Simulation summary

Compound; Space group; System; Functional; Remark; Result; observed
trigonal In2NSb; P3m1; -; GGA-PBEsol; doubtful; density of states N(E) averaged over approximately E_F ± 0.4 eV 0.354 states/eV per atom; -
La-123 (LaBCO); -; -; r2SCAN+rVV10; doubtful; density of states N(E) averaged over approximately E_F ± 0.4 eV 0.314 states/eV per atom; -
tetragonal Ba3RhNbO7; I4mm; biaxially strained by +2.4% in the (100) plane; GGA-PBEsol; doubtful; density of states N(E) averaged over approximately E_F ± 0.4 eV 0.230 states/eV per atom; -
monoclinic WSnS4; P2/m; -; PBE+D3(BJ); -; "density of states N(E) averaged over approximately E_F ± 0.4 eV 0.358 states/eV per atom; G_H 29.76 GPa; modulus of elasticity (Hill average) 72.04 GPa; highest Γ-point phonon frequency of the simulation cell 358.3 cm⁻¹"; -
trigonal CrTiTaN3; P3m1; -; GGA-PBEsol; doubtful; density of states N(E) averaged over approximately E_F ± 0.4 eV 0.776 states/eV per atom; -
monoclinic Ti4Ta3VC8; C2/m; -; DFT-LDA; doubtful: the average over energy may be far from the value at the Fermi level itself, and can even change the other way; density of states N(E) averaged over approximately E_F ± 0.4 eV 0.345 states/eV per atom; -
cubic MnTe2 (manganese ditelluride); Pa-3; -; LDA (VWN); -; "density of states N(E) averaged over approximately E_F ± 0.4 eV 0.920 states/eV per atom; spin polarization near the Fermi level -37.23 %; highest spin magnetic moment among all atomic sites 3.135 Bohr magnetons"; ordered moment = 5 μB (cubic, for Mn, 4.2 K)
monoclinic ordered Si1.5Ge0.5C; Cm; -; rSCAN; -; density of states N(E) averaged over approximately E_F ± 0.4 eV 0.098 states/eV per atom; -
monoclinic ordered PtReSe3.5Te0.5; Pm; -; PBE+D3(BJ); -; density of states N(E) averaged over approximately E_F ± 0.4 eV 0.584 states/eV per atom; -
trigonal GaAl2B3N6; P3m1; under 4 GPa pressure; rev-vdW-DF2; -; density of states N(E) averaged over approximately E_F ± 0.4 eV 0.040 states/eV per atom; -
tetragonal Sr3HfVO7; I4mm; -; GGA-PBE; -; "density of states N(E) averaged over approximately E_F ± 0.4 eV 0.216 states/eV per atom; spin polarization near the Fermi level 93.43 %; highest spin magnetic moment among all atomic sites 1.071 Bohr magnetons"; -
Sr4AgCuO8; C2/m; -4.5% biaxial strain in the (001) plane; GGA-PBE; doubtful; density of states N(E) averaged over approximately E_F ± 0.4 eV 0.305 states/eV per atom; -
trigonal Al2B2N3P; P3m1; -; PBE+D3(BJ); -; density of states N(E) averaged over approximately E_F ± 0.4 eV 0.130 states/eV per atom; -
tetragonal ZnMnAs; P4/nmm; -; BLYP; -; "density of states N(E) averaged over approximately E_F ± 0.4 eV 0.705 states/eV per atom; highest spin magnetic moment among all atomic sites 2.862 Bohr magnetons"; -
hexagonal LiCo2; P6_3/mmc; ferromagnetic configuration; GGA-PBEsol; -; "density of states N(E) averaged over approximately E_F ± 0.4 eV 1.008 states/eV per atom; spin polarization near the Fermi level -56.47 %; highest spin magnetic moment among all atomic sites 1.574 Bohr magnetons"; -
orthorhombic Co3Pd; Imm2; ferromagnetic configuration; GGA-PBEsol; -; "density of states N(E) averaged over approximately E_F ± 0.4 eV 0.968 states/eV per atom; spin polarization near the Fermi level -67.20 %; highest spin magnetic moment among all atomic sites 1.737 Bohr magnetons"; -